Computed values

formula	space group	system	functional	remark	result
(100) Cs₂MgBr₄ surface	I4/mmm	5.4-Å-thick slab	DFT-HSE06	-	conduction band minimum below the vacuum level 1.51 eV
Li₄NpO₅	I4/m	neutral Li vacancy (V_Li), 30-atom host supercell	DFT-PBEsol	-	average outward relaxation of the first-neighbor shell around the defect 0.106 angstrom; maximum change in position of a host atom 0.137 angstrom
(100) CdZnS₂ surface	P4̄m2	9.8-Å-thick slab	DFT-r2SCAN	-	ionisation energy 6.17 eV
(110) BaY₂Ag₃ surface	P4/mmm	7.9-Å-thick slab	EV93	-	DOS within ~0.2 eV of EF 1.131 states/eV per atom
In₆Al₂N₄AsP₃	Cm	-	DFT-r2SCAN	-	E_mix (ref. In₃AlN₂As₂ and In₃AlN₂P₂, both Pm) -0.688 meV per atom
HfTiFe₂Ir₂Ga₂	P4̄m2	Si on the Ga site (Si_Ga) (site 1 of 2), 1 in every 8 substituted	DFT-r2SCAN	doubtful	unit-cell parameter a 4.279 angstrom; unit cell dimension c 6.098 angstrom; doped-site bond distance d_avg, averaged over the 8 nearest neighbours 2.610 angstrom; volumetric strain based on volume per atom 0.621 %
HgZnSe₂	Cm	-	Stillinger-Weber (force field)	-	lowest q = 0 optical phonon frequency ν_opt (minus sign if imaginary) 50.95 cm-1
YNi₂SiP	I4mm	-	PBEsol+DMFT	-	max. long-lived d moment (PM state) 0.051 Bohr magnetons; largest instantaneous d-shell magnetic moment 0.972 Bohr magnetons; QP mass enhancement 1.156